{"compound": "Al2TeSe", "space_group": "R3m", "method": "GW (G0W0 from PBE)", "theoretical smallest valence-to-conduction band gap at the same k-point [eV]": 2.240}
{"compound": "Rb2LiBiCl6", "space_group": "P4/mmm", "method": "PBE", "ρ [g/cm3]": 3.080, "average nearest-neighbor distance ⟨dNN⟩ [Å]": 2.823, "a [Å]": 5.384, "cell parameter along the c axis [Å]": 11.15, "average distance from the Li site to its 6 nearest neighbors [Å]": 2.760}